Computed values

| formula | system | method | magnetic moment within the departing fragment's atomic spheres (at 95.8 fs) [μB] | magnetic moment within the departing fragment's atomic spheres (at 115.3 fs) [μB] | magnetic moment within the departing fragment's atomic spheres (at 137.8 fs) [μB] | magnetic moment within the departing fragment's atomic spheres (at 161.8 fs) [μB] | magnetic moment within the departing fragment's atomic spheres (at 187.3 fs) [μB] | magnetic moment within the departing fragment's atomic spheres (at 214.3 fs) [μB] |
|---|---|---|---|---|---|---|---|---|
| Cl-modified hydroxylated m-HfO₂(1̄11) (2.3 terminal + 2.3 bridging OH/nm², 3.1 OH/nm² replaced by Cl) | recoil ejection of HfCl from the surface, collective outward surface-normal recoil of 24.47 eV on HfCl with its co-shared ligands, 6 Hf-O, 1 Hf-Cl and 1 Cl-Hf substrate bonds, Hf 2.51 Å below the highest atom, 1.31 nm² cell, 0 K, one trajectory, ejecta = kicked atoms and ligands that came along, less those that separated | r²SCAN molecular dynamics | 0.00 | 0.00 | 0.00 | 0.00 | 0.04 | 0.10 |